Crystal	Symmetry	System	Functional	Remark	Result
CaMgLa2	P4/mmm	Zr-for-Ca substitution (Zr_Ca), 1 in 8	HSE06	-	substitution energy 1.49 eV
Nb4GeC2Sb	P-6m2	(11-20) surface, 8.2 Å film	vdW-DF2	-	density of states within about 0.2 eV of the Fermi level 0.710 states/eV per atom
FePdP	P4/nmm	(100) face, 5.4 Å film	MGGAC	-	work function 4.92 eV
CdAs2	I4_122	Pt-for-As substitution (Pt_As), 1 in 16	r2SCAN	-	substitution energy 1.48 eV
Mg2Au3Bi	P4/mmm	(101) surface, 15.8 Å film	rVV10	-	work function 4.07 eV
Ce2YCd9	Immm	-	HSE06	-	theoretical band gap 0.00 eV
Rb2CaZn2S4	C2/m	Al-for-Zn substitution (Al_Zn), 1 in 8	HSE06	-	theoretical widest gap near the Fermi level 3.373 eV; theoretical gap between filled and empty levels 0.000 eV
BaBi2O4	R-3m	sheet, 3 layers	PBEsol+D3(BJ)	-	electron affinity 2.12 eV
BaSr2CaO4	P4/mmm	-	LDA	doubtful: the cell and its end members may not have kept one structure	energy of mixing from Sr3CaO4 and Ba3CaO4 in the Pm-3m structure 41.55 meV/atom
BaLaCuTe3	Pnma	-	B3PW91	-	theoretical widest gap near the Fermi level 1.900 eV; theoretical gap between filled and empty levels 1.900 eV
Fr4OCl2	I4/mmm	(100) face, 14.5 Å film	HSE06	-	theoretical band gap 1.32 eV
AuTeH	P-1	neutral Te vacancy defect (Vac_Te), 36-atom cell, from the pure elements	PET-MAD-S 1.6 (machine-learned potential)	doubtful: it includes the strain energy of another functional's geometry	formation energy 1.85 eV
MgCd5Te6	P-4m2	As substituting for Te (site 1 of 3), 1 in 12	r2SCAN	-	lattice constant a 4.566 Å; lattice constant c 19.76 Å; mean distance from the doped site to its 4 nearest neighbours 2.624 Å; change in volume per atom -1.929 %
ScZn2	P-62m	neutral Sc vacancy defect (Vac_Sc), 27-atom cell, Sc-rich	HSE06	doubtful: it includes the strain energy of another functional's geometry	formation energy 2.51 eV
FePbO3	R-3	sheet, 1 layer	r²SCAN+rVV10	-	density of states within about 0.2 eV of the Fermi level 0.217 states/eV per atom; spin polarisation near the Fermi level 99.94 %; largest spin moment on one atom 3.484 μB
ScAlCl6	R3	neutral Cl vacancy defect (Vac_Cl) (site 2 of 2), 32-atom cell	rev-vdW-DF2	-	net spin moment of the cell 0.999 μB; largest spin moment on one atom 0.317 μB